Q: What does PET-MAD-S 1.6 (machine-learned potential) give for rutile stannic oxide [P42/mnm] ((001) biaxial strain, ε = +1.5%)?
A: The lowest optical phonon at the zone centre (negative if imaginary) is 109.2 cm⁻¹.

Q: What does PBE give for monoclinic O8 Si1 Ti3 [C2/m]?
A: The lowest optical phonon at the zone centre (negative if imaginary) is -175.1 cm⁻¹, the mean electronic relative permittivity is 6.934 and the long-wavelength refractive index (mean over directions) is 2.633.

Q: What does SevenNet-l3i5 (machine-learned potential) give for trigonal B1 Nb4 P1 S2 [P-3m1]?
A: The lowest optical phonon at the zone centre (negative if imaginary) is 75.69 cm⁻¹.

Q: What does PBEsol give for rhombohedral Pb1 Se1 Sn1 Te1 [R3m] (at 2 GPa)?
A: The lowest optical phonon at the zone centre (negative if imaginary) is 59.34 cm⁻¹.

Task: estimate the LDA result for trigonal Cd1 S1 Se1 Zn1 [P3m1].
Answer: lowest optical phonon at the zone centre (negative if imaginary) 45.28 cm⁻¹

Q: What does vdW-DF2 give for SiO2 [P6222] (+1% uniaxial strain along [0001], other dimensions held)?
A: The lowest optical phonon at the zone centre (negative if imaginary) is -67.96 cm⁻¹.

Task: estimate the PET-MAD-S 1.6 (machine-learned potential) result for TiSi [Cmmm] (+0.8% uniaxial strain along [001]).
Answer: lowest optical phonon at the zone centre (negative if imaginary) 159.0 cm⁻¹

Q: What does EAM (force field) give for hexagonal titanium aluminide (TiAl) [P-6m2]?
A: The lowest optical phonon at the zone centre (negative if imaginary) is 87.19 cm⁻¹.

Q: What does PBEsol give for α-diplatinum silicide (uniaxial [100] strain of +1.2%)?
A: The lowest optical phonon at the zone centre (negative if imaginary) is 139.2 cm⁻¹.

Task: estimate the PET-MAD-S 1.6 (machine-learned potential) result for orthorhombic F4 I1 N1 Sn2 [Pmmm].
Answer: lowest optical phonon at the zone centre (negative if imaginary) -312.6 cm⁻¹

Q: What does CHGNet 0.3.0+D3(BJ) (machine-learned potential) give for 2H-tungsten diselenide?
A: The lowest optical phonon at the zone centre (negative if imaginary) is 18.62 cm⁻¹.

Task: estimate the SevenNet-l3i5 (machine-learned potential) result for orthorhombic Al2 La1 O6 Sc1 [Imm2].
Answer: lowest optical phonon at the zone centre (negative if imaginary) -107.0 cm⁻¹